DFT results

DFT (PBEsol) predicts that TiVSiGe [Cm] has a volume of 14.3 Å³ per atom.

r2SCAN+rVV10 predicts that tantalum at the tungsten position in a sheet of Cu2WP2Cl2 (substituted fraction x = 1/4) has a net spin moment of the cell of 1 μB and a largest spin moment on one atom of 0.159 μB.